Simulation summary

formula  symmetry  system  method  remark  result
the reaction TiCpCl2* → TiCl2* + (Cp)* on Si/Ti-terminated Ti5Si3(0001)  -  -  harmonic transition-state theory on RPBE//rev-vdW-DF2  the program warned about an electronic state  base-10 logarithm of the per-site reverse rate constant in s⁻¹ at 300 °C and unit coverages 6.8
fluorinated (111) surface of cubic bixbyite In2O3, 3.4 F atoms/nm²  -  ligand transfer F* + HBr → Br* + HF, which hands Br to a top In atom (originally bonded to 3 O and 3 F), periodic surface cell, 1.78 nm² in area  rev-vdW-DF2//r²SCAN+rVV10  not checked against measurements; the reagent may bind far more strongly at the surface's O  E_ads before reaction (negative = bound) -0.19 eV
bare Cu(100)  -  adsorbed product of the step H2 → H* + H* (H2 dissociates at a bond to H), coverage 0.99 per nm²  r²SCAN on r²SCAN+rVV10 geometries  the product may have lower forms  work function with the adsorbate present 4.61 eV
Ti substituting for Al at the coincidence interface of Al3Sc(111) with N-terminated WC-type TaN(0001)  -  one solute atom per 0.87 nm², matched at 1:4 surface cells, rotated by 0°, TaN strained by -1.6% and -1.6%  RPBE  the same calculation in r2SCAN missed its lab check; an idealized interface, with no sites tried inside the TaN; a lower, rearranged form isn't counted; the conductor would break within itself first; the fracture surfaces are metastable  Rice-Wang embrittlement energy per solute atom, signed negative for embrittlers and positive for cohesion enhancers, solute ending up on the TaN fracture surface -2.00 eV
clean (010) face of orthorhombic NiSi (Pnma, shortest axis b)  -  N atom (bonded to 2 H and C, and to Si of the surface) of intact adsorbed tBuNH2, θ = 0.89 nm⁻²  RPBE ΔSCF on r²SCAN+rVV10 geometries  its lab check passed, but had no case like this; the thin slab distorts; the surface is metastable, as it has a lower form  N 1s binding energy (referenced to the Fermi level, calibrated to one measured line) 400.59 eV
amorphous Ga-Zn oxide (Ga:Zn = 5:1)  -  O atom (bonded to 3 Ga; 2.87 Å from the defect) at an O vacancy holding one H (charge +1; as H on metal; the missing O was bonded to 3 Ga; nearest metals Ga at 1.6 Å, Ga at 2.0 Å, Ga at 3.0 Å, Ga at 3.1 Å and Zn at 3.3 Å)  HSE06 on r²SCAN geometries  such values missed their lab check; a learned potential made the glass; includes a lasting rearrangement of the glass  ¹⁷O C_Q 6.13 MHz
O vacancy with added OH near the interface of SiO2 on Si0.75Ge0.25(001) strained to Si  -  0.3 Å from interface 1 on the Si0.75Ge0.25 side  r2SCAN meta-GGA  one site in one model; a lower structure may be missing; not checked against measurements  ΔE of passivation with H2 and O2 molecular references at EF = E_midgap(Si0.75Ge0.25), negative = exothermic -3.75 eV; passivation reaction energy (negative if exothermic) from H2O, releasing 1/2 H2, Fermi level at mid-gap of Si0.75Ge0.25 -1.26 eV
CoAl  Pm-3m  in biaxial tension in (100), equal strains in the plane, free along its normal  r2SCAN meta-GGA  run without spin, though a magnetic state lies lower at the highest stress; past the first instability in r2SCAN  lowest normal-mode frequency of a small supercell at biaxial strain ε = 6% (centre-of-mass translations omitted, negative for an unstable mode) 4.46 THz; lowest normal-mode frequency of a small supercell at biaxial strain ε = 10% (centre-of-mass translations omitted, negative for an unstable mode) 3.33 THz; lowest normal-mode frequency of a small supercell at biaxial strain ε = 16% (centre-of-mass translations omitted, negative for an unstable mode) -0.75 THz
a-GeS2  -  reaction Ge-S + H2 → Ge-H + H-S of one molecule with one Ge-S bond, representative scissile bond of 2.22 Å, attacked Ge center 4-fold coordinated by S, departing S 2-fold by Ge with a bond angle of 106°  r²SCAN+rVV10  a learned potential made the glass  theoretical band gap at Γ of the host cell before the molecule is added 1.73 eV; theoretical zone-center band gap of the supercell with the intact molecule next to the reaction site 1.73 eV; theoretical Γ-point band gap of the cell at the transition state 1.76 eV; theoretical supercell band gap at Γ in the product state 1.78 eV
zinc-blende GaP  F-43m  Ir on Ga's site, net spin 3 μB at charge -1 and 2 μB at charge -2  HSE06 hybrid DFT  the spin is unsure  generalized coordinate change ΔQ, charge states -1/-2 2.74 amu^½ Å; largest single-atom relaxation between charge states -1 and -2 0.14 Å
bare r-TiO2(110) (rutile phase)  -  surface Ti atom (bonded to 5 O, and to Cl of the adsorbate; 1.3 Å below the adsorbate-free surface's top heavy atom; one of 3 alike) beside the adsorbed product of the step TiCl4 → TiCl3* + Cl*, θ = 0.87 nm⁻²  r²SCAN on r²SCAN+rVV10 geometries  the product may have lower forms  Bader charge on Ti in the ground state 2.30 e; full span of initial-state Ti 2p3/2 XPS shifts within the set of like atoms (highest − lowest) 0.11 eV
m-ZrO2  -  complex formed by a scandium dopant on a zirconium site and an oxygen-site vacancy (ScZr–VO), charge +2, spin 1/2, on the O site with 3 Zr at a mean 2.09 Å, about C1 symmetry, nucleus: Sc with 6 O at 2.04 to 2.17 Å, part of the defect, 2.17 Å from the atom with the most spin  r²SCAN on HSE06 geometries  not checked against measurements; the sign means little, as η is near 1  e²qQ/h of ⁴⁵Sc -30.0 MHz
SiH3CH3 adsorbed on Si-terminated tetragonal WSi2(112) precovered with 12.9 O per nm²  -  1.24 nm² cell  rev-vdW-DF2  the surface itself rearranges; may include a further rebuilding of the surface  shortest H-Si distance (adsorbate H, surface Si) 1.80 Å; d(C–H) in the adsorbate 1.10 Å; d(C–Si) in the adsorbate 1.86 Å; maximum Si–H bond distance in the adsorbate 1.55 Å
a-In-Zn-O (cation ratio In:Zn = 5:1)  -  In atom (bonded to 6 O at 2.08 to 2.29 Å), no defects, quench #6  HSE06 on r²SCAN geometries  such values missed their lab check, which had only other elements; a learned potential made the glass  quadrupole coupling constant C_Q of ¹¹⁵In -243 MHz
Sc(Me-amd)Cp2 adsorbed on Al/Sc-terminated Al3Sc(111) precovered with 3.4 C2H5 per nm²  -  2.03 nm² cell, Me-amd: N,N'-dimethylacetamidinate  r²SCAN+rVV10//rev-vdW-DF2  the same calculation in rev-vdW-DF2 missed its lab check on clean surfaces  ΔE_ads (negative for stable adsorption) -0.84 eV
a-In-Ga-O (cation ratio In:Ga = 1:1)  -  Ga atom (bonded to 4 O; to 5 O without the defect; 2.31 Å from the defect) at an O vacancy holding one H (charge +1; as H on metal; the missing O was bonded to 3 Ga; nearest metals Ga at 1.7 Å, Ga at 2.0 Å, Ga at 2.3 Å, Ga at 3.3 Å and In at 3.5 Å)  r2SCAN meta-GGA  not checked against measurements; a learned potential made the glass; without the cell's charged background, about 0.2 eV higher per unit of positive charge; with the core hole its sign may differ  initial-state Ga 1s core-level binding energy shift relative to the Ga average in the defect-free film 0.10 eV; initial-state Ga 1s core-level binding energy shift relative to the same atom in the defect-free structure 0.12 eV